| Compound | Case | Theory | Remark | E_m(P_i) along [1̄01], interstitial or interstitialcy [eV] | E_m(P_i) along [12̄1], interstitial or interstitialcy [eV] |
|---|---|---|---|---|---|
| phosphorus diffusion along the CSL heterointerface of Ir(111) and O-terminated low-quartz SiO₂(0001) | matched at 13:4 surface cells, rotated by 13.9°, SiO2 strained by -0.4% and -0.4% | DFT (PBEsol) | the same calculation in r2SCAN missed its lab check; an idealized interface; metastable, as the host can rebuild around the defect | 1.50 | 1.50 |